Simulation summary

Formula  Space group  Case  Method  Remark  Surface energy [J/m²]
double perovskite LiLa2RuO6 (1 0 -2)  -  -  DFT-r2SCAN  -  1.05
Cu3ScSe3 (0001)  R-3, rhombohedral  -  DFT-r2SCAN  -  0.31
Cu2GaTe3 (1 2 1)  Imm2, orthorhombic  -  r2SCAN+rVV10  -  0.57
Ce2Ru3Ir3B4  P6/mmm  (11-23) surface  DFT-r2SCAN  -  2.34
Li2Sn2Se3 (1 1 1)  C2/m, monoclinic  -  r2SCAN+rVV10  perhaps lowered by a distortion  0.29
La2Ni4Ge3As (1 0 2)  P4mm, tetragonal  spin polarization neglected  DFT-r2SCAN  -  1.16
B32 NaIn (1 1 1)  -  -  DFT-r2SCAN  -  0.39
PbTi(BO3)2  R-3  (0001) surface  DFT-r2SCAN  -  0.40